Simulation summary

With r2SCAN+rVV10, we obtain for the etch step (*O)SiF3 + H2O(g) → *OH + SiF3(OH)(g) (H2O breaking the last Si-O back bond; once the site has reacted with 2 HF) on amorphous SiO2 slab carrying 4.1 F atoms per nm² of surface (initial coordination shell of the reacting Si: 3 F at 1.56, 1.57 and 1.57 Å plus 1 O at 1.60 Å, scissile bond 1.60 Å, supercell area 1.45 nm²) (remark: this method missed its lab check on barriers; one patch of a glass that a learned potential made; one site of one small amorphous model; the surface is metastable, as it has a lower form) an activation barrier (from the adsorbed state) of 1.14 eV, a transition-state energy (relative to the separated reactants) of 0.55 eV and a reverse barrier (from the adsorbed products) of 0.84 eV. With r2SCAN+rVV10, we obtain for the reaction In(CH3)3(g) → In(CH3)2* + CH3* (dissociative adsorption) at two neighbouring rebonded atoms at a step's foot (bare Si and bare Si) on otherwise H-covered Si(001)-2×1 with rebonded SB steps (4.73 nm² cell) (remark: this method missed its lab check on barriers; a barrierless path may exist; a lower path may exist) an activation barrier (from the adsorbed state) of 0.31 eV, a transition-state energy (relative to the separated reactants) of -0.50 eV, a reverse barrier of 2.79 eV and an overall barrier (largest rise from any state to a later one) of 0.31 eV. Calculations on the reaction Ge-H* + InMe3 → Ge-InMe2* + CH4 (ligand exchange on a hydrogen-ended surface) on Ge(111), with one H on each top Ge atom (1.25 nm² cell) with r2SCAN+rVV10 (remark: not checked against measurements) yield an activation barrier (from the adsorbed state) of 0.89 eV, a transition-state energy (relative to the separated reactants) of 0.46 eV, a reverse barrier (from the adsorbed products) of 2.09 eV and an overall barrier (largest rise from any state to a later one, desorption included) of 0.89 eV. Calculations on the etch step HBr(g) → Br (on 1 Si) + H (on 1 N) (HBr splitting its H-Br bond, starting over Si and N) on clean β-Si3N4(10-10) surface (computational cell spanning 1.32 nm² in the surface plane) with r2SCAN+rVV10 (remark: not checked against measurements) yield an activation barrier (from the adsorbed state) of 0.26 eV, a transition-state energy (relative to the separated reactants) of -0.44 eV and a reverse barrier of 1.62 eV. With HSE06-D3(BJ)//r2SCAN+rVV10, we obtain for the reaction O-H* + CoCp(CO)2 → O-Co(CO)2* + CpH (first ligand exchange) on hydroxyl-covered α-Al2O3(0001) surface bearing 15.3 bridging OH groups nm⁻² (cell cross-section 1.37 nm² parallel to the surface) (remark: r2SCAN+rVV10 missed its lab check on barriers) an activation barrier (from the adsorbed state) of 2.90 eV, a transition-state energy (relative to the separated reactants) of 2.03 eV and a reverse barrier (from the adsorbed products) of 0.18 eV. With r2SCAN+rVV10, we obtain for the reaction I* + H* → HI(g) (recombinative desorption) at neighbouring atoms of two dimers in one row (Si-I and Ge-H) on (001)-oriented Si with an otherwise H-saturated 2×1 surface reconstruction (calculated in a cell of 2.36 square nanometers) (remark: this method missed its lab check on barriers; no saddle was found) an activation barrier of 2.97 eV. Calculations on the etch step HF(g) → F (on 1 Y) + H (on 1 O) (HF splitting its H-F bond, starting over Y and O) on hydroxylated bixbyite Y2O3(111), with 3.1 bridging OH per nm² (simulation cell with a 1.94 nm² cross-section parallel to the surface) with r2SCAN+rVV10 (remark: not checked against measurements; no saddle was found) yield an activation barrier (from the start of the path) of 0.00 eV. With RPBE//r2SCAN+rVV10, we obtain for the reaction H2 → H* + H* (dissociative adsorption) on bare cubic TaN(100), distorted (1.54 nm² cell) (remark: r2SCAN+rVV10 missed its lab check on barriers; its electronic state is in doubt; other bonds change too; the ideal slab's distortion is peculiar to this cell) an activation barrier (from the adsorbed state) of 0.38 eV, a transition-state energy (relative to the separated reactants) of 0.55 eV, a reverse barrier of 1.29 eV and an overall barrier (largest rise from any state to a later one) of 0.55 eV.